Task: estimate the r²SCAN+D4 result for SbICl$_{8}$ (space group #8).
Answer: crystallographic density D$_{x}$ 2.81 g/cm3 and formation energy with respect to competing phases 24 meV per atom
Measurements on SbICl8 (tetragonal) find a density of 3 g/cm³ (single crystal, X-ray density, single-crystal X-ray diffraction).

Task: estimate the DFT (r2SCAN) result for Lu$_{3}$Ni$_{3}$Ga$_{8}$ (space group #71).
Answer: magnetization M 0.00 μB per atom